Nb (space group Im-3m, #229), freestanding 0.83-nm-diameter nanowire oriented along the [110] direction, 14 atoms per repeat by r2SCAN meta-GGA (remark: magnetic here, unlike the bulk, perhaps spuriously) => mean change in bond length on relaxing from the ideal cut -3.7 %, largest distance between nuclei across the wire 7.7 Å
intermetallic PtAl (space group P2<sub>1</sub>3, #198), freestanding 0.8-nm-diameter nanowire oriented along the [110] direction, 24 atoms per repeat, as Al12Pt12 by r2SCAN meta-GGA => mean change in bond length on relaxing from the ideal cut -1.5 %, largest distance between nuclei across the wire 6.8 Å
MoP (molybdenum phosphide) (space group P-6m2, #187), freestanding 1.18-nm-diameter nanowire oriented along the [0001] direction, 24 atoms per repeat, as Mo12P12 by r2SCAN meta-GGA => mean change in bond length on relaxing from the ideal cut -1.2 %, largest distance between nuclei across the wire 9.7 Å
RhAl (space group Pm-3m), free-standing 0.81 nm diameter [111] nanowire, 20 atoms per repeat, as Al10Rh10 by r2SCAN meta-GGA => mean change in bond length on relaxing from the ideal cut -1.7 %, largest distance between nuclei across the wire 7.1 Å
CoSi<sub>2</sub> (cobalt silicide) (space group Fm-3m, #225), freestanding 1.63-nm-diameter nanowire oriented along the [110] direction, 63 atoms per repeat, as Co21Si42 by r2SCAN meta-GGA => mean change in bond length on relaxing from the ideal cut -0.8 %, largest distance between nuclei across the wire 15.4 Å
CoSi (space group P213), free-standing 0.42 nm diameter [111] nanowire, 10 atoms per repeat, as Co5Si5 by r2SCAN meta-GGA (remark: partly reconstructed from the ideal cut; magnetic here, unlike the bulk, perhaps spuriously) => mean change in bond length on relaxing from the ideal cut 0.0 %, largest distance between nuclei across the wire 3.2 Å
NiSi<sub>2</sub> (nickel silicide) (space group Fm-3m, #225), freestanding 1.97-nm-diameter nanowire oriented along the [110] direction, 89 atoms per repeat, as Ni30Si59 by r2SCAN meta-GGA => mean change in bond length on relaxing from the ideal cut -0.9 %, largest distance between nuclei across the wire 19.0 Å
Co (space group P6<sub>3</sub>/mmc, #194), freestanding 0.61-nm-diameter nanowire oriented along the [2-1-10] direction, 7 atoms per repeat by DFT (PBEsol) => mean change in bond length on relaxing from the ideal cut -2.2 %, largest distance between nuclei across the wire 4.3 Å